Simulation summary

## reaction Mo(C6H6)2* → Mo(cyclo[CCHCHCHCHCH])(C6H6)* + H* on Mo(110) precovered with 11.4 H per nm², surface cell area 1.75 nm²
optB88-vdW//rev-vdW-DF2 results
remark: the same calculation in rev-vdW-DF2 missed its lab check on clean surfaces' barriers; the barrier may be too high, as the path starts above the reactants' lowest state
energy barrier for the surface reaction from the adsorbed initial state: 0.70 eV
ΔE_TS relative to the clean surface (gas-phase reference for both): 0.35 eV

## Ta(NMe2)5 adsorbed on bare Rh(111), non-dissociative adsorption, θ = 1.01 nm⁻²
rev-vdW-DF2 results
remark: at best metastable, as a reacted form is lower in r2SCAN+rVV10
shortest Ta(adsorbate)-Rh(surface) bond length: 2.74 Å